crystal; symmetry; system; method; result
Al2 Lu1 O6 Sc1; P-3m1, No. 164; -; PBEsol; cell volume per atom 11 Å³ per atom
RuSi2; Fm-3m; -; PBE; cell volume per atom 15 Å³ per atom
Ti3Se2O4; C2; -; LDA; direction-averaged hole mass m_h (harmonic mean) 1.470 mₑ
Mo1 N2 W1; P-3m1, No. 164; +0.5% uniaxial strain along [0001]; optB88-vdW; "electronic density of states near the Fermi level (within about 0.2 eV) 0.471 states/eV per atom; mean Fermi speed 6.961 10⁵ m/s; energy difference ΔE with respect to the unstrained lattice 0.461 meV atom⁻¹; applied uniaxial stress (σ > 0 for tension) 3.032 GPa"